DFT results

Co2Si(100)/B(01-12) stack by r2SCAN+rVV10 => shortest distance across 1.93 Å, interface dipole -0.693 eV
MoSi2(110)/BeTe(110) stack by r2SCAN+rVV10 => shortest distance across 2.38 Å, interface dipole -0.365 eV